Calculations on CdZnO2 (P3m1) (+4.5% biaxial strain in the (0001) plane, other dimensions held) with GGA-PBEsol yield a strain-induced change in total energy of 36.90 meV/atom and a mean in-plane normal stress in the tension-positive convention of 8.859 GPa.
With GGA-PBE, we obtain for orthorhombic N5NbTa4 (No. 38) (-3% biaxial strain in the (001) plane) a mean atomic volume of 10.5 Å³ per atom.
With GGA-PBEsol, we obtain for CsCl-type cobalt aluminide a mean atomic volume of 11.2 Å³ per atom.
Calculations on orthorhombic Mo2W (No. 69) (+3.6% shear strain between [100] and [001]) with revPBE yield a density of states within about 0.2 eV of the Fermi energy of 0.583 states/eV per atom, a Fermi velocity averaged over the Fermi surface of 6.983 10⁵ m/s, a strain-induced change in total energy of 7.750 meV/atom and a σ_shear of 4.234 GPa.
With GGA-PBEsol, we obtain for SiSn (F-43m) a mass density of 4.532 g/cm3, a mean nearest-neighbour (NN) spacing of 2.595 Å, a lattice parameter along the a axis of 5.992 Å and a shortest Sn nearest-neighbor distance of 2.595 Å.
With PW91, we obtain for tetragonal CuW (No. 123) a density of states within about 0.2 eV of the Fermi energy of 0.772 states/eV per atom and a Fermi velocity averaged over the Fermi surface of 5.088 10⁵ m/s.
Calculations on tetragonal BClHfN2 (No. 119) with DFT-LDA yield a mean atomic volume of 13.0 Å³ per atom.
Calculations on orthorhombic HfO8Zr3 (No. 65) with SevenNet-l3i5 (machine-learned potential) yield a formation energy from the elements of -3.32 eV atom⁻¹.
Calculations on orthorhombic O4PTa (No. 63) (on the lattice of PVO4) with SevenNet-0 (machine-learned potential) yield a lowest q = 0 optical phonon frequency ν_opt (minus sign if imaginary) of -54.73 1/cm.
With GGA-PBE, we obtain for double perovskite cesium silver indium bromide (at 4.5 GPa) a lowest q = 0 optical phonon frequency ν_opt (minus sign if imaginary) of 10.33 1/cm.
With MACE-MPA-0 (machine-learned potential), we obtain for AlB2-type Ni2Th (remark: without LO-TO splitting) a highest-frequency Γ mode without LO–TO splitting of 195 1/cm.
Calculations on tetragonal As3Cs5Sr2 (No. 139) (-0.75% biaxial strain in the (100) plane) with GGA-PBEsol yield a strain-induced change in total energy of 0.514 meV/atom and a mean in-plane normal stress in the tension-positive convention of -0.247 GPa.
With MACE-MPA-0 (machine-learned potential), we obtain for orthorhombic HfN2Zr (No. 59) a mean atomic volume of 11.9 Å³ per atom.
Calculations on hexagonal Mn3Sn2Zr3 (No. 187) (on the lattice of Ti3Mn3Sn2) with GGA-PBE yield a density of states within about 0.2 eV of the Fermi energy of 1.069 states/eV per atom, a spin polarization near the Fermi level of -4.36 % and a maximum atom-resolved spin moment of 2.325 μ_B.
Calculations on monoclinic LaNa2O4Y (No. 12) (-2% uniaxial strain along [100]) with LDA (VWN) yield a me* of 0.46 m0.
Calculations on trigonal Al3AsP2 (No. 156) with DFT-LDA yield a directional harmonic mean hole mass ⟨1/mh*⟩⁻¹ of 0.307 m0, a Hill-averaged shear modulus GH of 45.13 GPa, a VRH Young's modulus of 115.1 GPa, a second-order elastic constant C11 of 154.3 GPa and a second-order elastic constant C12 of 55.44 GPa.
With r2SCAN meta-GGA, we obtain for cubic BaTiO3 (Pm-3m) a theoretical energy gap of 2.19 eV. Measurements on BaTiO3 (Pm-3m) find a band gap of 3.41 eV (thermal gap from high-temperature equilibrium conductivity (above 600 C), conductivity minimum vs PO2).
Calculations on rhombohedral BaCO3 (barium carbonate) (No. 155) with PBE+D4 (remark: doubtful: it includes the strain energy of another functional's geometry) yield a formation energy from the elements of -2.25 eV atom⁻¹. In the lab, BaCO3 (witherite, Pnma) shows a formation enthalpy of -1216.3 kJ/mol (298 K).
With GGA-PBEsol, we obtain for a sheet of Ga2Se2Te (remark: doubtful) a WF of 5.01 eV.
Calculations on SrBaRu2O6 (Fm-3m) (at 8 GPa) with GGA-PBE yield a mean atomic volume of 12.3 Å³ per atom.
Calculations on cubic Ir2MgO4 (No. 227) with r2SCAN meta-GGA yield a mean atomic volume of 11.7 Å³ per atom.
With DFT-LDA, we obtain for rhombohedral Bi2GeS2Te2 (No. 160) a mean atomic volume of 26.3 Å³ per atom.
With GGA-PBEsol, we obtain for trigonal AgCl2Rb (No. 164) a me* of 0.35 m0.
Calculations on monoclinic Al5Ga3 (No. 12) with PET-OMAD-S (machine-learned potential) (remark: doubtful) yield a formation energy from the elements of 0.02 eV atom⁻¹.
Calculations on tetragonal Ga2LaMn (No. 123) (-1.2% biaxial strain in the (001) plane) with r2SCAN meta-GGA yield a density of states within about 0.2 eV of the Fermi energy of 0.450 states/eV per atom, a Fermi velocity averaged over the Fermi surface of 4.502 10⁵ m/s, a spin polarization near the Fermi level of -23.64 % and a maximum atom-resolved spin moment of 3.710 μ_B.
With GGA-PBE, we obtain for monoclinic HfO8Ti3 (No. 6) (-2% biaxial strain in the (001) plane) a me* of 2.24 m0.
Calculations on simple cubic arsenic with optB86b-vdW yield a density of states within about 0.2 eV of the Fermi energy of 0.439 states/eV per atom, a Fermi velocity averaged over the Fermi surface of 15.72 10⁵ m/s and an energy per atom referenced to the Cmce structure of 62.55 meV/atom.
Calculations on orthorhombic HfNbO8Zr2 (No. 25) (-3% uniaxial strain along [100]) with SCAN (remark: doubtful) yield a density of states within about 0.4 eV of the Fermi energy of 0.261 states/eV per atom.
Calculations on Pt3PdSi4 (Pm) with r2SCAN meta-GGA yield a formation energy from the elements of -0.65 eV atom⁻¹.
Calculations on monoclinic NbO7ScY2 (No. 8) with PET-OMAD-S (machine-learned potential) yield a mean atomic volume of 15.6 Å³ per atom.
With PET-OMAD-S (machine-learned potential), we obtain for wurtzite GeSi (No. 186) a Hill-averaged shear modulus GH of 47.14 GPa, a VRH Young's modulus of 117.4 GPa, a second-order elastic constant C11 of 143.6 GPa, a second-order elastic constant C12 of 50.16 GPa, a second-order elastic constant C13 of 34.60 GPa and a second-order elastic constant C33 of 166.8 GPa.
With rSCAN, we obtain for NaIn3 (Pm-3m) (on the lattice of NaPb3) a theoretical energy gap of 0.00 eV.